crystal & system & method & remark & log10 of the binding constant at 25 °C \\
\hline
[In(C2H3O2)2(H2O)4]⁺(aq) + C2H3O2⁻(aq) ⇌ [In(C2H3O2)3(H2O)3](aq) + H2O & ligand, in any protonation state: acetate & LC-ωPBE-D3(BJ)/SMD//B3LYP-D4 with no outer waters & the same calculation in ωB97M-V/SMD missed its lab check; the method's mean absolute error on like measurements is 10.4 log units & 8.6 \\